Computed values

Formula & Symmetry & Case & Functional & Remark & Result \\
\hline
cubic UO2 & - & N(O), 1 in every 16 substituted & DFT-HSE06 & doubtful: the cells may be in different spin or electronic states, so their differences needn't come from the stated change & density of states within about 0.4 eV of the Fermi level 0.392 states/eV per atom; spin polarisation near the Fermi level 100 % \\
NbW6CN6 & P3m1 & As(N) (site 4 of 6), doped with 4.17% arsenic & DFT-r2SCAN & doubtful: the cells may differ in a second way, such as a distortion that only some of them made, so their differences needn't come from the stated change & density of states within about 0.4 eV of the Fermi level 0.371 states/eV per atom \\
Zr13Re2Te12 & P1 & closely spaced dopants & DFT-HSE06 & - & density of states within about 0.4 eV of the Fermi level 0.454 states/eV per atom \\
Ti6NO & P-31c & neutral B(i), supercell size: 64 atoms & DFT (LDA) & - & density of states within about 0.4 eV of the Fermi level 0.751 states/eV per atom \\
ordered ScTe0.5S0.5 (11-20) surface & P6_3/mmc & film thickness 7.6 Å & r²SCAN+SOC & - & density of states within about 0.4 eV of the Fermi level 0.669 states/eV per atom \\
Ta4Mn5Al & P4/mmm & neutral Ta vacancy (8-fold site), 40-atom cell & SOGGA & - & density of states within about 0.4 eV of the Fermi level 0.834 states/eV per atom; spin polarisation near the Fermi level -41.72 % \\
ScHf5N5 & P-1 & O(N) (site 2 of 3), 1 in every 15 substituted & r²SCAN+SOC & - & density of states within about 0.4 eV of the Fermi level 0.318 states/eV per atom \\
CoAl3 & P-1 & neutral V(Al) (site 5 of 7), supercell size: 32 atoms & r²SCAN+rVV10 & - & density of states within about 0.4 eV of the Fermi level 0.355 states/eV per atom \\